[DFT-r2SCAN] Si dangling bond (backed by three Si) with added H near the interface of SiO2 on Si(001) (model 3), distance from interface 2 into the Si: 0.9 Å (remark: one site in one model; shallow levels aren't counted; a lower structure may be missing): most stable charge state over the full Si bandgap = 0.00 e
[HISS] beta-Ga₂O₃, tungsten dopant on a gallium site (W_Ga), at the Ga site with 6 O neighbors (average distance 2.00 Å), spin moment 1 μB in the +2 charge state and 2 μB in the +1 charge state (remark: the carrier changes its orbital on the way; the host also self-traps holes; such barriers missed their lab check, and real ones can be far lower): Marcus hole-capture barrier, q = +1 = 1.22 eV
[vdW-DF2] MeNH2 adsorbed on bare Cu(111), molecular adsorption, coverage 1.14 nm⁻² (remark: the same calculation in r2SCAN+rVV10 missed its lab check): ΔE_ads (negative means binding) = -0.62 eV
[DFT-PBEsol] (K, Ta) co-doped Ruddlesden-Popper Sr₂TiO₄ (2 K on Sr sites and 2 Ta on Ti sites per 4 formula units), lowest arrangement found, stress-free, space group Cm, the ideal Ruddlesden-Popper cell's axes a ≤ b (remark: the same calculation in PBEsol on the r2SCAN+rVV10 structure missed its lab check; its symmetry isn't settled): optical relative permittivity parallel to a = 4.66, electronic dielectric constant ε_∞ along b = 4.66, ε_∞ along c = 4.33
[r2SCAN+rVV10] polar orthorhombic Hf₀.₅Zr₀.₅O₂ (space group 29) with cation-site Fe at 6.25% and compensating O vacancies on 1.56% of the O sublattice, fully relaxed, single Hf₁₅Zr₁₅Fe₂O₆₃ SQS: Q_Bader(Fe), mean = 1.86 e, Q_Bader(Hf), mean = 2.73 e, Q_Bader(Zr), mean = 2.69 e, Q_Bader(O), mean = -1.35 e
[transition-state theory on HSE06-D3(BJ)//r2SCAN+rVV10] amorphous HfO2 with 6.7 OH per nm², reaction O-H* + HfCp(OMe)3 → O-Hf(OMe)3* + CpH (HfCp(OMe)3 = (cyclopentadienyl)trimethoxohafnium) at a full inhibitor layer of bis(dimethylamino)dimethylsilane (bound by SiMe2(NMe2)2 + H* → SiC4H12N* + C2H7N; 1.7 per nm²), 1.19 nm² cell, gas at 10 Pa (remark: not checked against measurements; one patch of a glass that a learned potential made; with estimated vibrations): log10 of the forward rate constant from the adsorbed state (s⁻¹) at 250 °C = -3.7
[transition-state theory on rev-vdW-DF2//r2SCAN+rVV10] Si(110), with one H on each top Si atom, reaction Si-H* + SiH3Cl → Si-Cl* + SiH4, 1.25 nm² cell, gas at 10 Pa (remark: not checked against measurements): k_B T² d ln k_des/dT for the gaseous product at 250 °C = 0.01 eV, log10[k_des(product) (s⁻¹)] at 250 °C = 12.6
[DFT-PBEsol] tetragonal (P42/nmc) ZrO2 with Ge on 6.25% of the cation sites, clamped to the polar phase's (111) plane at +1% biaxial strain, in its own lowest orientation, one quasi-random Zr30Ge2O64 cell (remark: the same calculation in r2SCAN+rVV10 missed its lab check): energy referenced to the polar Pca21 film = -11.2 meV per formula unit
[B3LYP-D4/C-PCM] TS1 (In(OH)F(H₂O)-OIn(OH)₂(H₂O) + HCl, In–O cleavage, In₂O₃ cluster model, aq.), 3 further explicit waters, etchant at 1 mol/L, its parts already together, a path on which the metal first binds the new group; at this point: In-Cl forms: interatomic distance r(In-O) for the bond to the departing group = 2.106 Å, abs(ν_imag) = 51 cm-1, indium–chlorine separation along the forming bond = 3.437 Å, angle between the forming bond and the leaving-group bond = 63 degrees
[RPBE] Ta at the Σ7 (21-30)[0001] symmetric tilt grain boundary in hcp Ru, one solute atom per 0.61 nm² (remark: only its sign in r2SCAN was checked against measurements; the host has moments that may be an artifact): Δ(2γ_int) per solute atom in the Rice-Wang model, solute at its most stable site on either fracture surface (negative = embrittling) = 0.32 eV
[a collision-limit estimate on CCSD(T)//PBE0-D3(BJ)] gas-phase reaction BH3(CO) → BH3 + CO (remark: not checked against measurements): log10(k∞,max/s⁻¹) at 200 °C = 6.8, log10(k∞,max/s⁻¹) at 300 °C = 8.6, log10(k∞,max/s⁻¹) at 400 °C = 9.8
[detailed balance with unit sticking on r2SCAN+rVV10//rev-vdW-DF2] PhMe adsorbed on Mo(110) (remark: the same calculation in rev-vdW-DF2 missed its lab check on binding energies): log10 of the rate constant for desorption in s⁻¹ at 200 °C = -12.2, log10 of the rate constant for desorption in s⁻¹ at 300 °C = -6.8, log10 of the rate constant for desorption in s⁻¹ at 400 °C = -3.1
[B3LYP-D4/C-PCM] H₃PO₄-aided aqueous reaction of water with the SiO₂ model cluster SiF₃-OSi(OH)₃ that breaks the Si–O bond, explicit solvation by 3 further H2O, 1 mol dm⁻³ etchant, by an associative mechanism (remark: this method missed its lab check): G(top) − G(bottom) at 25 °C for the two points that set the ωB97M-V barrier = 39.8 kJ/mol
[DFT-r2SCAN] Si4O5N2 on Si(001), Si dangling bond (backed by three Si, a centre of the Pb family) near the interface, 0.9 Å into the Si from interface 1, total charge 0, reaction: Si• + HF → Si-F + H (remark: one path at one site in one model; a route with other bond changes is lower; the released atom ends up bonded, not free; not checked against measurements): E_TS − E(DB⁰) − E(HF, gas) = 1.13 eV
[RPBE//rev-vdW-DF2] CH₂CHCHCO on Rh(111) (remark: the same calculation in rev-vdW-DF2 missed its lab check on binding energies): G_ads (harmonic), 10 Pa, 200 °C = 0.06 eV, G_ads (harmonic), 10 Pa, 300 °C = 0.37 eV, G_ads (harmonic), 10 Pa, 400 °C = 0.68 eV
[RPBE//rev-vdW-DF2] reaction CoCp(CO)* → Co(Cp)* + CO* on Co/Si-terminated CoSi2(110) (remark: this method puts whole depositions too far uphill): reaction energy at infinite separation of the adsorbed species = -0.25 eV
[HSE06 on r2SCAN geometries] non-crystalline In–Ga–Zn oxide with [In]:[Ga]:[Zn] = 4:2:3, Zn atom (bonded to 4 O at 1.93 to 2.09 Å), quenched structure 4, no defects (remark: such values missed their lab check; a learned potential made the glass): nuclear quadrupole coupling constant C_Q of ⁶⁷Zn = 22.6 MHz
[optB88-vdW//rev-vdW-DF2] surface step Si₂H₆* + F* → SiH₃SiH₂* + HF* on an Ir(111) slab carrying 11.6 preadsorbed F atoms per nm², surface cell area 1.03 nm² (remark: the same calculation in rev-vdW-DF2 missed its lab check on clean surfaces' barriers; a pose with a barely broken bond is lower; an adsorbate has partly split; an adsorbed state may be short-lived; it may split as it lands; only an estimate, as no saddle converged): transition-state energy relative to the separately adsorbed reactants = 0.48 eV
[r2SCAN+rVV10] adsorbate-free Ge(100) with p(2×2) dimer buckling, AsH3 adsorbed, 1.28 nm² supercell: molecular adsorption energy (negative if bound) = -0.82 eV
[r2SCAN+rVV10] initially clean TiN(100) after adsorption of 22.4 H atoms per nm², removal of one surface atom as NH3(g), 0.71 nm² surface cell (remark: not checked against measurements; a rebuilt layer, which a real surface needn't reach; an upper bound): lowest removal energy found among the sites, with any ligands supplied by the surface = 1.19 eV
[DFT (LDA)] antipolar Pbca-Hf₀.₅Zr₀.₅O₂ with 6.25% of the host cations replaced by indium and 6.25% by tantalum, fully relaxed, single Hf₁₄Zr₁₄In₂Ta₂O₆₄ SQS (remark: not checked against measurements): shortest pseudocubic lattice parameter = 4.964 Å, intermediate pseudocubic lattice constant = 5.016 Å, longest cell edge in the pseudocubic setting = 5.189 Å
[HSE06 on r2SCAN geometries] non-crystalline In–Ga–Zn oxide with [In]:[Ga]:[Zn] = 1:1:4, Zn atom (bonded to 5 O; to 6 O without the defect; 3.30 Å from the defect) at an O vacancy (charge +2; the missing O was bonded to 1 In and 3 Zn; nearest metals Zn at 2.0 Å, Zn at 2.3 Å, In at 2.4 Å, Zn at 2.6 Å and Zn at 3.3 Å) (remark: such values missed their lab check; a learned potential made the glass): nuclear quadrupole coupling constant C_Q of ⁶⁷Zn = 16.8 MHz
[transition-state theory on optB88-vdW//r2SCAN+rVV10] amorphous Si₃N₄ surface with 4.3 NH₂ nm⁻² and 4.3 NH nm⁻², reaction Ru(tmm)(CO)3 → Ru(tmm)(CO)2* + CO (Ru(tmm)(CO)3 = tricarbonyl(trimethylenemethane)ruthenium) at a full inhibitor layer of butylamine (bound by BuNH2 → C4H11N*; 1.7 per nm²), less one molecule per cell,, 1.16 nm² surface unit cell, gas-phase pressure of 10 Pa (remark: not checked against measurements; a lower path may exist; an unconfirmed saddle; its edge-sharing tetrahedra may be unusually reactive; one patch of a glass that a learned potential made; other bonds change too; the slab has a lower form; the top may be a constrained point on the way into the layer; with estimated vibrations): log10 of the site-normalised net rate (s⁻¹) at 150 °C, parallel reactions not considered = -8.3, log10 of the site-normalised net rate (s⁻¹) at 250 °C, parallel reactions not considered = -6.8, log10 of the site-normalised net rate (s⁻¹) at 350 °C, parallel reactions not considered = -5.7
[r2SCAN+rVV10] Si₄₀O₇₀ model of amorphous SiOₓ with x = 1.75, reaction Si-O + NH3 → Si-NH2 + H-O of one molecule with one Si-O bond, at one 1.63 Å bond picked as typical, with the attacked Si bonded to 3 O and 1 Si, and the leaving O to 2 Si at an angle of 147° to the bond, with the molecule beside it, before it reacts (remark: the glass is a bond-switching model; other bonds change too): net Bader charge of the silicon atom under attack = 2.30 e, Bader charge of the leaving oxygen = -1.64 e, Bader charge of the nitrogen from the molecule = -1.37 e, AIM charge on the hydrogen atom being transferred = 0.46 e
[RPBE//r2SCAN+rVV10] alpha-cristobalite SiO₂ (101) surface, single silanol coverage 4.9 /nm², reaction O-AlMe(OiPr)* + NH3 → O-Al(NH2)(OiPr)* + CH4 (co-reactant's ligand exchange; following O-H* + AlMe2(OiPr) → O-AlMe(OiPr)* + CH4; the grafted Al is bonded to one O and one OH of the surface), 1.63 nm² surface cell (remark: not checked against measurements): adsorption energy prior to reaction, negative for binding = -0.68 eV, reaction energy after desorption of the gaseous product, relative to the separated reactants = -0.67 eV, energy of reaction from isolated reactants to isolated products, at the best site identified = -0.73 eV, E(adsorbed products) − E(separated reactants), before desorption = -0.56 eV, energy of desorption of the gaseous product = -0.11 eV
[transition-state theory on rev-vdW-DF2//r2SCAN+rVV10] clean 2×1-reconstructed Si(001) surface with one Ge impurity just beneath the reaction site, reaction PH3(g) → PH2* + H* (dissociative adsorption) at the two atoms of one dimer (bare Si and bare Si), 2.36 nm² surface cell (remark: r2SCAN+rVV10 missed its lab check on barriers): log10 r (r in s⁻¹ per free site), from the gas phase at 1 Torr and 600 °C = 4.7, log10 r (r in s⁻¹ per free site), from the gas phase at 1 Torr and 800 °C = 4.3, log10 r (r in s⁻¹ per free site), from the gas phase at 1 Torr and 1000 °C = 4.1, log10(k/s⁻¹) from the adsorbed state at 400 °C = 7.9, log10(k/s⁻¹) from the adsorbed state at 600 °C = 9.0, log10(k/s⁻¹) from the adsorbed state at 800 °C = 9.7
[r2SCAN-D4//ωB97X-D3(BJ)] gaseous ICl2, name: iodine dichloride (remark: not checked against measurements): vertical IP = 9.87 eV, adiabatic ionization energy (AIE) = 9.18 eV, electron affinity (vertical) = 3.38 eV, EA (adiabatic) = 4.29 eV, vertical detachment energy (VDE) of the anion = 4.22 eV
[DFT-HSE06] α-Al₂O₃, complex of a vacancy on the aluminum sublattice and hydrogen in an interstitial position (V_Al–Hᵢ), charge -1, spin 1/2, about C1 symmetry, nucleus: Al with 6 O at 1.82 to 1.98 Å, 1.93 Å from the atom with the most spin (remark: the isotropic part lacks core polarization): isotropic component of the aluminum-27 hyperfine interaction = -23.4 MHz, axial part b of the aluminum-27 hyperfine interaction (A∥ = A_iso + 2b) = 1.13 MHz
[DFT-r2SCAN] an extra Ba atom in organosilicate glass (SiCOH) with two methyl groups to three Si, charge +2, mean over cells (remark: the glass is a bond-switching model; a saddle is unconfirmed): Bader charge of Ba at the transition state of migration = 1.74 e, total spin moment at the transition state (TS) of the hop = 0 μ_B, nearest-neighbour distance of Ba at the migration saddle point = 2.62 Å, deformation energy of the glass at the diffusion transition state = 1.26 eV
[PBEsol (partly with r2SCAN force constants) + T-matrix and Boltzmann transport] zinc-blende AlP (F-43m), Co on Al's site, charge -1, 3 unpaired electrons, no free-carrier scattering, 1e20 defects/cm³ (remark: the same calculation in r2SCAN missed its lab check on dopants that give free carriers; the defect's scattering is probably a little low; leaves out scattering by the defect's spin or reorientation): average defect scattering rate of 1 THz phonons from the force-constant difference alone = 0.017 ns⁻¹, average defect scattering rate of 1.5 THz phonons from the force-constant difference alone = 0.11 ns⁻¹, average defect scattering rate of 2 THz phonons from the force-constant difference alone = 0.42 ns⁻¹, average defect scattering rate of 3 THz phonons from the force-constant difference alone = 4.0 ns⁻¹, average defect scattering rate of 4 THz phonons from the force-constant difference alone = 19 ns⁻¹, average defect scattering rate of 6 THz phonons from the force-constant difference alone = 25 ns⁻¹
[LAK on r2SCAN geometries] non-crystalline In–Ga–Zn oxide with [In]:[Ga]:[Zn] = 10:1:1, O atom (neighbours Ga at 1.89 Å (which has 4 O), Zn at 2.17 Å (4 O), In at 2.18 Å (5 O), In at 2.32 Å (5 O); 2.42 Å from the defect) at an O vacancy (charge +2; the missing O was bonded to 2 In, 1 Ga and 1 Zn; nearest metals Zn at 1.9 Å, In at 2.3 Å, In at 2.5 Å, Ga at 2.5 Å and Ga at 3.6 Å) (remark: such values missed their lab check; a learned potential made the glass): ¹⁷O C_Q = -3.07 MHz, EFG asymmetry parameter η = 0.11
[RPBE//rev-vdW-DF2] surface step CHCHCHC* ⟶ CHCHCH* + C* on the silicon-terminated (112) facet of tetragonal MoSi₂ (remark: not checked against measurements; the surface itself rearranges): reaction energy at infinite separation of the adsorbed species = 1.09 eV